Computed values

the formation of solid molybdenum from Mo(CO)6(g) and 2 O3(g) with release of 6 CO2(g) was studied in ωB97M(2) with measured sublimation enthalpies (remark: the same calculation in ωB97M-V missed its lab check), where its reaction enthalpy at 298 K equals -18.10 eV.
Within CCSD(T) with measured sublimation enthalpies, the reaction Ir(CH2CHCHCH2)Cp(g) → Ir(s) + 9/2 C2H2(g) + H2(g) is found to have a reaction enthalpy at 298 K of 8.12 eV.
Within ωB97M(2) with measured sublimation enthalpies, the reaction Ru(PhEt)(chd)(g) + 16 N2O(g) → Ru(s) + C6H6(g) + 8 CO2(g) + 6 H2(g) + 16 N2(g) (PhEt: ethylbenzene, chd: 1,3-cyclohexadiene) (remark: the same calculation in ωB97M-V missed its lab check) is found to have a reaction enthalpy at 298 K of -46.87 eV.
Within ωB97M-V with measured sublimation enthalpies, the reaction 1/2 [RhCl(CO)2]2(g) + 1/2 HCOOH(g) → Rh(s) + 1/2 CO2(g) + 2 CO(g) + HCl(g) (remark: this method missed its lab check) is found to have a reaction enthalpy at 298 K of 0.48 eV.